optB86b-vdW on r²SCAN geometries predicts that rhodium diffusing by the vacancy mechanism in OsAl intermetallic (No. 221) (substitutional on the Al site, paired with V_Al) (remark: not checked against measurements; a lower, disordered structure isn't counted; an upper bound; activation energies built on it missed their lab check) has a 3D migration barrier of 4.27 eV and a maximum saddle-point energy of the dopant-moving jumps, with the lowest dopant–vacancy pair as zero of 1.99 eV.
optB86b-vdW on r²SCAN geometries predicts that calcium diffusing by the vacancy mechanism in niobium diboride (No. 191) (substitutional on the Nb site, paired with V_Nb) (remark: not checked against measurements; activation energies built on it missed their lab check) has an Em in the (001) plane of 6.16 eV, an upper limit on the migration energy for diffusion in all three dimensions of 9.21 eV and a maximum saddle-point energy of the dopant-moving jumps, with the lowest dopant–vacancy pair as zero of 4.55 eV.
GGA-PBEsol predicts that vacancy-assisted diffusion of substitutional zinc on gold sites in gold (No. 225) (path: the lowest for long-range travel) has a migration energy barrier of 0.53 eV.
DD-PBE0 predicts that diffusion of the O self-interstitial along the (110) twin boundary in monoclinic ZrO2 (charge state 0) (remark: the same calculation in r2SCAN missed its lab check) has a migration barrier along [001] of 1.63 eV, an in-plane hopping barrier perpendicular to [001] of 1.85 eV, an excess migration barrier over bulk for the easiest direction of 0.40 eV and a migration barrier in the easiest direction minus the bulk's, plus the segregation energy of -0.01 eV.
r²SCAN predicts that diffusion of the interstitial C along the Σ5 (310)[001] symmetric tilt grain boundary in fluorite CoSi2 (remark: not checked against measurements) has a migration barrier along [001] of 1.66 eV and a migration barrier along [1-30] of 2.30 eV.
RPBE predicts that diffusion of the Ti vacancy along the coincidence interface of C54 TiSi2(001) with N-terminated wurtzite AlN(000-1) (0.1° twist, 4:9 matching of 2D unit cells, 2.5% and 1.9% strain on the AlN side, axes a, b, c in order of increasing length) (remark: the same calculation in r2SCAN missed its lab check; an idealized interface) has a migration barrier along [110] of 1.51 eV, an in-plane hopping barrier perpendicular to [110] of 1.51 eV, an excess migration barrier over bulk for the easiest direction of -2.06 eV and a migration barrier in the easiest direction minus the bulk's, plus the segregation energy of -3.92 eV.
PBEsol on r²SCAN geometries predicts that Zn migration by the vacancy mechanism in Ta2AlC (P63/mmc) (on Al's site, paired with a vacancy of Al) (remark: not checked against measurements; activation energies built on it missed their lab check) has an Em in the (001) plane of 0.69 eV and a maximum saddle-point energy of the dopant-moving jumps, with the lowest dopant–vacancy pair as zero of 0.58 eV.
optB86b-vdW on r²SCAN geometries gives gallium diffusing interstitially in dititanium nitride (No. 136) (remark: not checked against measurements) a migration energy along [001] of 0.08 eV, a 3D migration barrier of 2.44 eV and a solution energy at the highest saddle point, relative to bulk Ga of 3.73 eV.
GGA-PBEsol gives diffusion of the interstitial H along the coincidence interface of RuAl(110) with O-terminated α-quartz SiO2(0001) (10:6 surface unit cells, twist angle 0°, in-plane strain in SiO₂ of 1.1% and -1%) (remark: the same calculation in r2SCAN missed its lab check; an idealized interface; some host atoms leave their sites in the lowest form; not relaxed in its magnetic state; the interface was relaxed in a higher electronic state) a migration barrier along [001] of 1.16 eV, a migration barrier along [1-10] of 0.89 eV, an excess migration barrier over bulk for the easiest direction of 0.71 eV and a migration barrier in the easiest direction minus the bulk's, plus the segregation energy of -0.31 eV.
r²SCAN gives diffusion of the interstitial O along the (114)[1-10] symmetric tilt grain boundary in C11b WSi2 (remark: not checked against measurements) a migration barrier along [1-10] of 1.98 eV, a migration barrier along [22-1] of 2.07 eV, an excess migration barrier over bulk for the easiest direction of 1.03 eV and a migration barrier in the easiest direction minus the bulk's, plus the segregation energy of -1.83 eV.
PBEsol on r²SCAN geometries predicts that tin diffusing by the vacancy mechanism in divanadium nitride (No. 162) (on the V sublattice, in a pair with one V vacancy) (remark: not checked against measurements; activation energies built on it missed their lab check) has a migration energy along [001] of 3.70 eV, an upper limit on the migration energy for diffusion in all three dimensions of 3.71 eV and a maximum saddle-point energy of the dopant-moving jumps, with the lowest dopant–vacancy pair as zero of 3.67 eV.
HSE predicts that arsenic diffusing interstitially in rhombohedral perovskite lanthanum aluminum oxide (path: the lowest for long-range travel, charge -1) (remark: depends on the cell's size; not checked against measurements) has a migration energy barrier of 1.06 eV.
optB86b-vdW on r²SCAN geometries predicts that ruthenium diffusing interstitially in trimolybdenum silicide (No. 223) (remark: not checked against measurements) has a 3D migration barrier of 1.51 eV and a solution energy at the highest saddle point, relative to bulk Ru of 7.24 eV.
r²SCAN predicts that Nb migration by the vacancy mechanism in Mo3Al (Pm-3n) (on Mo's site, paired with a vacancy of Mo) (remark: not checked against measurements; an upper bound; activation energies built on it missed their lab check) has a 3D migration barrier of 3.66 eV and a maximum saddle-point energy of the dopant-moving jumps, with the lowest dopant–vacancy pair as zero of 3.51 eV.
r²SCAN predicts that Ta migration by the vacancy mechanism in Nb4N3 (I4/mmm) (on Nb's site, paired with a vacancy of Nb) (remark: not checked against measurements; activation energies built on it missed their lab check) has an Em in the (001) plane of 3.60 eV, an upper limit on the migration energy for diffusion in all three dimensions of 4.56 eV and a maximum saddle-point energy of the dopant-moving jumps, with the lowest dopant–vacancy pair as zero of 3.60 eV.
RPBE on r²SCAN geometries gives rhodium diffusing by the vacancy mechanism in vanadium(III) nitride (No. 187) (substitutional on the N site, paired with V_N) (remark: not checked against measurements; an upper bound; activation energies built on it missed their lab check) an Em in the (001) plane of 3.44 eV and an upper limit on the migration energy for diffusion in all three dimensions of 3.54 eV.
optB86b-vdW on r²SCAN geometries gives nickel diffusing interstitially in titanium disilicide (No. 63) (a < c < b) (remark: not checked against measurements) an Em in the (010) plane of 3.15 eV, an upper limit on the migration energy for diffusion in all three dimensions of 3.35 eV and a solution energy at the highest saddle point, relative to bulk Ni of 3.18 eV.
RPBE on r²SCAN geometries gives gold diffusing by the vacancy mechanism in niobium subnitride (No. 162) (substitutional on the Nb site, paired with V_Nb) (remark: not checked against measurements; activation energies built on it missed their lab check) an Em in the (001) plane of 3.32 eV, an upper limit on the migration energy for diffusion in all three dimensions of 3.56 eV and a maximum saddle-point energy of the dopant-moving jumps, with the lowest dopant–vacancy pair as zero of 0.73 eV.
RPBE gives diffusion of the interstitial N along the coincidence interface of NiAl(110) with Si-terminated 3C-SiC(111) (10:14 surface unit cells, twist angle 10.9°, in-plane strain in SiC of 1.4% and -0.6%) (remark: the same calculation in r2SCAN missed its lab check; an idealized interface) a migration barrier along [001] of 2.39 eV, a migration barrier along [1-10] of 2.39 eV, an excess migration barrier over bulk for the easiest direction of 1.98 eV and a migration barrier in the easiest direction minus the bulk's, plus the segregation energy of -0.68 eV.
r²SCAN gives vacancy-assisted diffusion of substitutional hafnium on indium sites in ZB indium monophosphide (path: the lowest for long-range travel, charge -2) a migration energy barrier of 1.60 eV.
RPBE on r²SCAN geometries predicts that antimony diffusing interstitially in tantalum(IV) carbide (No. 225) (remark: not checked against measurements) has a 3D migration barrier of 4.16 eV, a solution energy at the highest saddle point, relative to bulk Sb of 16.99 eV, an energy of the true interstitial relative to the lowest-energy configuration, in which it occupies a host site of 3.27 eV and a migration barrier for purely interstitial diffusion, without occupying a host lattice site of 1.05 eV.
HSE gives carbon diffusing interstitially in bixbyite scandium(III) oxide (path: the lowest for long-range travel, charge -2) (remark: not checked against measurements) a migration energy barrier of 2.06 eV.
PBEsol on r²SCAN geometries predicts that tungsten diffusing interstitially in Ta₄N₅ (tantalum nitride) (No. 87) (remark: not checked against measurements) has a migration energy along [001] of 5.27 eV, an upper limit on the migration energy for diffusion in all three dimensions of 5.27 eV and a solution energy at the highest saddle point, relative to bulk W of 7.60 eV.
RPBE on r²SCAN geometries gives Cr migration by the interstitial mechanism in TiN (Fm-3m) (remark: not checked against measurements) a 3D migration barrier of 0.60 eV and a solution energy at the highest saddle point, relative to bulk Cr of 7.81 eV.
r²SCAN gives Sc migration by the vacancy mechanism in TiB2 (P6/mmm) (on Ti's site, paired with a vacancy of Ti) (remark: not checked against measurements; activation energies built on it missed their lab check) an Em in the (001) plane of 6.02 eV, an upper limit on the migration energy for diffusion in all three dimensions of 9.49 eV and a maximum saddle-point energy of the dopant-moving jumps, with the lowest dopant–vacancy pair as zero of 5.26 eV.
GGA-PBEsol gives lithium diffusing interstitially in zircon-type ZrSiO₄ (path: the lowest for long-range travel along one line, charge +1) (remark: not checked against measurements) a migration energy barrier of 0.06 eV, a volume of migration, defined as +∂Em/∂p of -0.4 Å^3, a dE_m/dε for in-plane biaxial strain, (001) plane (ε > 0 in tension) of 4 meV/%, a minimum strain derivative of the migration barrier over orientations, uniaxial stress along [100] (tensile strain positive) of -15 meV/% and a largest (most positive) strain coefficient of the migration energy among orientations, under uniaxial tension along [100] of 19 meV/%.
RPBE on r²SCAN geometries gives zirconium diffusing by the vacancy mechanism in tantalum diboride (No. 191) (substitutional on the Ta site, paired with V_Ta) (remark: not checked against measurements; activation energies built on it missed their lab check) an Em in the (001) plane of 6.08 eV, an upper limit on the migration energy for diffusion in all three dimensions of 8.74 eV and a maximum saddle-point energy of the dopant-moving jumps, with the lowest dopant–vacancy pair as zero of 6.08 eV.
optB86b-vdW on r²SCAN geometries gives calcium diffusing by the vacancy mechanism in iridium monosilicide (No. 62) (Si-substitutional, in a pair with V_Si, axes chosen so that c > a > b) (remark: not checked against measurements; the whole cell distorts, so it may depend on the cell's size; an upper bound; activation energies built on it missed their lab check) a migration energy along [010] of 2.17 eV, an upper limit of the migration energy within the (100) plane of 2.77 eV, an upper limit on the migration energy for diffusion in all three dimensions of 2.77 eV and a maximum saddle-point energy of the dopant-moving jumps, with the lowest dopant–vacancy pair as zero of 0.85 eV.
optB86b-vdW on r²SCAN geometries predicts that ruthenium diffusing by the vacancy mechanism in titanium (No. 194) (substitutional on the Ti site, paired with V_Ti) (remark: not checked against measurements; a lower path may be missing) has an Em in the (001) plane of 0.67 eV and a maximum saddle-point energy of the dopant-moving jumps, with the lowest dopant–vacancy pair as zero of 0.67 eV.
RPBE on r²SCAN geometries predicts that gallium diffusing by the vacancy mechanism in wolfram (No. 223) (substitutional on the W site, paired with V_W) (remark: not checked against measurements) has a 3D migration barrier of 2.81 eV, a maximum saddle-point energy of the dopant-moving jumps, with the lowest dopant–vacancy pair as zero of 1.80 eV and an Eb(solute–vacancy), with Eb > 0 for attraction of 0.29 eV.
RPBE predicts that the Si vacancy on Ru/Si-terminated Pnma Ru2Si(100) (unreconstructed surface, lowest-energy termination) (remark: the same calculation in r2SCAN missed its lab check on pure metals' adatoms; its lowest form is Ru vacancy plus Ru on Si's site; a lower path may exist; a lower form of the defect may exist; may depend on the cell's size; uses lower magnetic states in which it wasn't relaxed; this ideal face wouldn't be stable in equilibrium) has a migration energy Em for motion across [010] of 2.23 eV, an E_f + Em, diffusion ⊥ [010], stoichiometric, 300 °C of 3.47 eV and a migration barrier across [010] relative to the lowest metastable state on the path of 2.06 eV.
optB86b-vdW on r²SCAN geometries gives bismuth diffusing by the vacancy mechanism in niobium(IV) carbide (No. 225) (substitutional on the Nb site, paired with V_Nb) (remark: not checked against measurements; an upper bound; activation energies built on it missed their lab check) a 3D migration barrier of 3.78 eV.